First-principles data

compound  symmetry  case  method  remark  result
alpha-HgS  -  (10-10) plane strained biaxially by -4.5%, remaining dimensions unchanged  rev-vdW-DF2  doubtful: two programs disagree under rev-vdW-DF2  energy relative to the unstrained cell 21.48 meV/atom; mean in-plane stress, positive in tension -3.654 GPa
hexagonal N2W  P-6m2  -1.2% (10-10) biaxial strain  PET-OMAD-S (machine-learned potential)  -  energy relative to the unstrained cell 6.890 meV/atom; mean in-plane stress, positive in tension -10.05 GPa
orthorhombic AuClCs2  Cmcm  +2.4% (001) biaxial strain  DFT (PBEsol)  -  energy relative to the unstrained cell 3.226 meV/atom; mean in-plane stress, positive in tension 0.523 GPa
zincblende BP  F-43m  -1% (110) biaxial strain  DFT (PBEsol)  -  energy relative to the unstrained cell 3.598 meV/atom; mean in-plane stress, positive in tension -4.558 GPa
tetragonal Bi2OS2  P4/nmm  +2.25% shear deformation between [001] and [100]  r2SCAN+D3(BJ)  -  energy relative to the unstrained cell 0.502 meV/atom; shear stress 0.331 GPa
In4NSbPAs  Cm  +0.75% uniaxial strain along [010]  DFT (PBEsol)  -  energy relative to the unstrained cell 0.166 meV/atom; uniaxial stress, positive in tension 0.371 GPa
tetragonal Br4Cs4FrH  I4/m  uniaxial [100] strain of +1.5%  r2SCAN+rVV10  -  energy relative to the unstrained cell 0.521 meV/atom; uniaxial stress, positive in tension 0.257 GPa
rhombohedral Ga4InP3Sb2  R3m  (0001) plane strained biaxially by +3%, remaining dimensions unchanged  PET-OMAD-S+D3(BJ) (machine-learned potential)  -  energy relative to the unstrained cell 19.36 meV/atom; mean in-plane stress, positive in tension 4.078 GPa
rhombohedral ordered Mg0.5Zn0.5O  R3m  -2% (0001) biaxial strain  DFT (PBEsol)  -  energy relative to the unstrained cell 8.004 meV/atom; mean in-plane stress, positive in tension -5.296 GPa
monoclinic Br3ClH3I2Li3  Cm  (001) plane strained biaxially by +1%, remaining dimensions unchanged  r2SCAN meta-GGA  -  energy relative to the unstrained cell 0.471 meV/atom; mean in-plane stress, positive in tension 0.289 GPa
tetragonal ordered AlP0.75As0.25  P-4m2  uniaxially strained by +1.6% along [100], zero transverse strain  PET-OMat-S (machine-learned potential)  -  energy relative to the unstrained cell 2.406 meV/atom; uniaxial stress, positive in tension 2.236 GPa
monoclinic HgS2Se2Zn3  Pm  uniaxial [100] strain of +3%  DFT (PBEsol)  -  energy relative to the unstrained cell 6.164 meV/atom; uniaxial stress, positive in tension 2.988 GPa
InGa6P7  Imm2  +2.4% biaxial strain in the (001) plane  MACE-MPA-0 (machine-learned potential)  -  energy relative to the unstrained cell 8.822 meV/atom; mean in-plane stress, positive in tension 2.626 GPa
Ga3AlN3Sb  Cm  +1.2% biaxial strain in the (001) plane  PET-OMat-S (machine-learned potential)  -  energy relative to the unstrained cell 2.322 meV/atom; mean in-plane stress, positive in tension 1.960 GPa
rhombohedral ordered Ge0.3Si0.7  R3m  +0.75% (0001) biaxial strain  DFT (PBEsol)  -  energy relative to the unstrained cell 1.470 meV/atom; mean in-plane stress, positive in tension 1.494 GPa
weberite-type La3O7Ta  Cmcm  uniaxial [100] strain of -1%  r2SCAN+D3(BJ)+SOC  -  energy relative to the unstrained cell 0.834 meV/atom; uniaxial stress, positive in tension -1.779 GPa